Calculations on BaPbZrNbO6 in P4/nmm with MACE-MPA-0 (machine-learned potential) yield a highest Γ-point phonon frequency of the simulation cell of 661.8 1/cm and a configurational energy (F-43m ordering taken as zero) of 1.771 meV atom⁻¹.
In the lab, unstrained SiC (phase not stated) shows an electron mass of 0.6 m_e (mean value). With PBE, we obtain for 14H-SiC (-2.4% isotropic strain within the (0001) plane) an effective mass of electrons of 0.50 m_0.
With PBE, we obtain for GeSiO4 in #65 an effective mass of electrons of 0.34 m_0.
With PBE, we obtain for ScCoO3 in #99 (at 3 GPa) an electronic density of states near the Fermi level (within about 0.2 eV) of 0.430 states/eV per atom, a spin polarisation of the electronic states near the Fermi level of -54.42 % and a largest single-site spin moment (m_max) of 1.427 μB.
With AM05, we obtain for 2H-AlP ([11-20]–[0001] shear strain: +2.25%) a strain energy Es of 1.188 meV atom⁻¹ and a shear stress component of 0.823 GPa.
Calculations on Ge3N4 in P31c (+2% biaxial strain in the (0001) plane, other dimensions held) with r²SCAN yield an average nearest-neighbor distance of 1.854 Å, a minimum first-shell distance around Ge of 1.846 Å and a maximum first-shell bond length around germanium of 1.870 Å.
With PBEsol, we obtain for a freestanding sheet of MoO2Br2 (biaxially strained in plane by +0.5%) a CBM depth below vacuum of 5.54 eV.
With MACE-MPA-0 (machine-learned potential), we obtain for Pb6O in P-31c (-1% biaxial strain in the (0001) plane) an atomic volume of 27.6 Å³/atom.
In the lab, MoC (P-6m2) shows a density of 8.774 g/cm³ (WC type, 298 K, theoretical, from lattice constants) and a = 2.9 Å (γ, hexagonal). With PBE, we obtain for γ-MoC in #187 a crystal density of 8.605 g/cc, an average nearest-neighbor distance of 2.199 Å, a cell parameter a of 2.917 Å, a length of lattice vector c of 2.827 Å and a mean C-site bond distance (CN = 6) of 2.199 Å.
Calculations on Ni3Co3Sn2 in #25 with PBEsol yield an electronic density of states near the Fermi level (within about 0.2 eV) of 1.331 states/eV per atom, a spin polarisation of the electronic states near the Fermi level of -60.97 % and a largest single-site spin moment (m_max) of 1.211 μB.
Calculations on TiSi2O6 in C2 (-0.8% biaxial strain in the (001) plane) with PBEsol yield a strain energy Es of 0.610 meV atom⁻¹ and an average in-plane stress (σxx + σyy)/2 (tensile > 0) of -0.431 GPa.
Calculations on HTaO3 in #167 with r²SCAN yield an atomic volume of 8.9 Å³/atom.